Q: What does r2SCAN give for ErZrMn4Si4 (space group P4/mmm)?
A: The formation energy per atom is -0.62 eV atom⁻¹.

Q: What does r2SCAN give for Hf2CBi (space group R-3m)?
A: The bulk resistivity at room temperature is 26.5 μΩ-cm.

Task: estimate the r2SCAN result for NaMg9Ag2 (space group I41/amd).
Answer: ρ_calc 2.73 g/cm^3, energy above the lowest-energy combination of other phases 71 meV per atom, cohesive energy of the solid 1.87 eV atom⁻¹ and density of states at the Fermi energy 0.43 per eV per atom

Q: What does r2SCAN+U give for CuCd(AsO4)(OH) (space group Pnma)?
A: The net magnetic moment μ is 0.00 μB/atom.

Q: What does isotropic Eliashberg theory in r2SCAN give for Co3Al3Si4 (space group Im-3m)?
A: The isotropic Eliashberg T_c is 0.0 K.

Task: estimate the Boltzmann equation in r2SCAN+rVV10, with Sr's mass set to 40.1 result for Sr2In2SeS4 (space group P-3m1) (temperature: 300, mass of: Sr, mass: 40.1).
Answer: off-diagonal share of the phonon thermal conductivity at 300 K from r2SCAN Boltzmann transport with one atomic species assigned a different mass 3.12 %, four-phonon contribution to the total scattering rate of heat-carrying phonons at 300 K with one element's mass modified (BTE, r2SCAN) 10.8 %, κ-weighted median phonon MFP at 300 K with mass substitution on one element (Boltzmann transport, r2SCAN meta-GGA) 28.1 nm, a-axis lattice thermal conductivity κ_lat at 300 K with mass substitution on one element (r2SCAN, phonon BTE) 6.88 W/m-K, κ_l,b (300 K, BTE, r2SCAN, mass substitution on one element) 6.88 W/m-K and c-axis lattice thermal conductivity at 300 K from the Boltzmann transport equation in r2SCAN with the atomic mass of one element altered 2.09 W/m-K

Q: What does r2SCAN+rVV10 give for Ce(AsO4)F (space group Pnma)?
A: The ρ_calc is 4.86 g/cm^3, the energy above the lowest-energy combination of other phases is -46 meV per atom and the cohesive energy of the solid is 5.43 eV atom⁻¹.

Q: What does r2SCAN+rVV10 give for Ca4Al2Si2O11 (space group C2/c)?
A: The formation energy per atom is -3.35 eV atom⁻¹.